Calculated properties

r2SCAN meta-GGA run on amorphous Ga-Zn mixed oxide with a molar Ga-to-Zn ratio of 2:1, O atom (bonded to 2 Ga and 1 Zn; 3.30 Å from the defect) at interstitial H (charge +1; as a hydroxyl; nearest metals Ga at 2.3 Å, Zn at 2.4 Å, Ga at 2.5 Å, Ga at 2.5 Å and Zn at 2.6 Å) (remark: not checked against measurements; a learned potential made the glass; without the cell's charged background, about 0.2 eV higher per unit of positive charge; with the core hole its sign may differ) finished: initial-state ΔBE(O 1s) vs. the O mean in the defect-free film = -0.04 eV, change in the atom's initial-state O 1s binding energy on introducing the defect = 0.26 eV